* LaInPo2 in #38, neutral Cu in an interstitial position, periodic cell with 24 atoms: r2SCAN maximum host-atom displacement Δr_max 0.138 Å
* Ta8Zn in #139, neutral O in an interstitial position, periodic cell with 27 atoms: r2SCAN maximum host-atom displacement Δr_max 0.287 Å
* Ti5Ru6Al in #71, neutral C in an interstitial position, periodic cell with 24 atoms: r2SCAN maximum host-atom displacement Δr_max 0.304 Å
* BaSr2Mg in C2/m, neutral C interstitial, 32-atom cell: r2SCAN maximum host-atom displacement Δr_max 0.396 Å
* Y5CS5 in #2, neutral C self-interstitial, periodic cell with 33 atoms: r2SCAN maximum host-atom displacement Δr_max 0.660 Å
* Rb2LiVBr6 in P-3m1, neutral Li interstitial, 30-atom cell: r2SCAN maximum host-atom displacement Δr_max 0.727 Å
* Li4Ba3Bi4 in #12, neutral Li self-interstitial, periodic cell with 33 atoms: r2SCAN maximum host-atom displacement Δr_max 0.536 Å
* Ba2ZrTiO6 in #225, neutral Ti self-interstitial, periodic cell with 30 atoms: r2SCAN maximum host-atom displacement Δr_max 0.915 Å
* YRh5SnP2 in #123, neutral N in an interstitial position, periodic cell with 36 atoms: r2SCAN maximum host-atom displacement Δr_max 0.377 Å
* ordered Si0.5Ge0.1Sn0.4 in #119, neutral Sn vacancy (site 2 of 2), periodic cell with 30 atoms: r2SCAN maximum host-atom displacement Δr_max 2.791 Å
* Mo4AlGeC2 in P-6m2, neutral N interstitial, 32-atom cell: r2SCAN maximum host-atom displacement Δr_max 0.117 Å
* MgZr2Al in P4/mmm, neutral Ar interstitial, 36-atom cell: r2SCAN maximum host-atom displacement Δr_max 0.391 Å